* triclinic Pt8Al2Si (space group P-1), Cu atom occupying a Pt lattice site (Cu_Pt) (10-fold site), 1 in 24: r2SCAN substitutional energy 0.26 eV
* Ti3AlC (space group Pm-3m), V substituting for Ti, 1 in 24: r2SCAN+D3(BJ) substitutional energy 0.79 eV
* orthorhombic TaIr (space group Pmma), Pt atom occupying an Ir lattice site (Pt_Ir) (site 2 of 2), 1 in 12: r2SCAN+rVV10 substitutional energy -0.18 eV
* YScPt (space group P31m), Hf substituting for Y, 1 in 9: optB88-vdW (remark: doubtful: it includes the strain energy of another functional's geometry) substitutional energy 0.61 eV
* monoclinic GdTaO4 (gadolinium tantalate) (space group P2/c), Ir atom occupying a Ta lattice site (Ir_Ta), 1 in 4: SevenNet-l3i5+D3(BJ) (machine-learned potential) substitutional energy 9.06 eV
* cubic Ti4Co7Ge6 (space group Im-3m), Zr atom occupying a Ti lattice site (Zr_Ti), 1 in 8: r2SCAN substitutional energy -0.34 eV
* monoclinic MgAuAg3 (space group C2/c), Cu atom occupying a Mg lattice site (Cu_Mg), 1 in 6: HSE06 (remark: doubtful: it includes the strain energy of another functional's geometry) substitutional energy 1.14 eV
* WAlO4 (space group Cmmm), K substituting for W, 1 in 4: r2SCAN+rVV10+SOC substitutional energy 4.87 eV
* trigonal In3GaSe2S2 (space group P3m1), Sn atom occupying an In lattice site (Sn_In) (site 4 of 6), 1 in 18: rVV10 substitutional energy 1.03 eV
* hexagonal ZrPd2Sb (space group P63/mmc), Ge atom occupying a Sb lattice site (Ge_Sb), 1 in 8: r2SCAN substitutional energy 0.08 eV
* C15 NbCr2 (space group Fd-3m), In atom occupying a Nb lattice site (In_Nb), 1 in 8: PBEsol substitutional energy 0.50 eV
* monoclinic Ca3Ag2Ge4 (space group C2/m), Sb atom occupying a Ge lattice site (Sb_Ge) (3-fold site), 1 in 12: PBEsol substitutional energy -0.16 eV
* cubic BaFeO3 (space group Pm-3m), Cd substituting for Fe, 1 in 7: PBEsol substitutional energy 1.35 eV
* monoclinic BaCuSi2P3 (space group P21/m), Sr atom occupying a Ba lattice site (Sr_Ba), 1 in 6: rev-vdW-DF2 (remark: doubtful: it includes the strain energy of another functional's geometry) substitutional energy 0.40 eV
* trigonal Cd2ZnSSe2 (space group P3m1), Al atom occupying a Zn lattice site (Al_Zn), 1 in 4: HSE06 (remark: doubtful: it includes the strain energy of another functional's geometry) substitutional energy 0.86 eV
* tetragonal CaCo2SiGe (space group I4mm), Zn atom occupying a Si lattice site (Zn_Si), 1 in 5: optB86b-vdW (remark: doubtful: it includes the strain energy of another functional's geometry) substitutional energy 1.66 eV
* α-titanium, Pt substitutional (Pt_Ti), 1 in 36: HSE06 substitutional energy -1.58 eV
* trigonal Ga3P2As (space group P3m1), Si atom occupying a Ga lattice site (Si_Ga) (site 4 of 6), 1 in 18: r2SCAN+D3(BJ) substitutional energy 1.72 eV
* tetragonal Ba3NiN2O (space group P4/mmm), P atom occupying an O lattice site (P_O), 1 in 4: HSE06 (remark: doubtful: it includes the strain energy of another functional's geometry) substitutional energy 4.79 eV
* TaSn2S4Se2, Cl substituting for S (next to 3 Sn) in a sheet, 1 in 12: WC (remark: doubtful: it includes the strain energy of another functional's geometry) substitutional energy -0.69 eV
* rhombohedral Sr2TlSbO6 (space group R-3), Pb atom occupying a Tl lattice site (Pb_Tl), 1 in 4: r2SCAN substitutional energy -0.29 eV
* monoclinic In8P3As5 (space group Cm), Hg atom occupying an In lattice site (Hg_In) (site 6 of 6), 1 in 16: PBEsol substitutional energy 1.12 eV
* hexagonal Hf5Si3 (space group P63/mcm), Ga atom occupying a Si lattice site (Ga_Si), 1 in 12: optB86b-vdW (remark: doubtful: it includes the strain energy of another functional's geometry) substitutional energy 0.67 eV
* wurtzite indium(III) arsenide (space group P63mc), Ti atom occupying an In lattice site (Ti_In), 1 in 18: r2SCAN+D3(BJ) (remark: doubtful: it includes the strain energy of another functional's geometry) substitutional energy 0.13 eV